Calculated properties

Task: estimate the HSE06 result for monoclinic RbHoGeS₃ (No. 11) (remark: 4f levels left out).
Answer: calculated minimum direct band gap 1.84 eV